First-principles data

- triclinic AgCuI2Br6 (#2): r2SCAN+rVV10 calculated band gap 0.00 eV